DFT results

## polar orthorhombic (Pca21) ZrO2 with Si on 6.25% of the cation sites, clamped to the polar phase's (111) plane at -2% biaxial strain, in its own lowest orientation, one quasi-random Zr30Si2O64 cell
r2SCAN+rVV10 results
remark: the best-oriented polar phase is strongly distorted
mean net Bader charge of Si: 3.31 e
mean net Bader charge of Zr: 2.69 e
mean net Bader charge of O: -1.36 e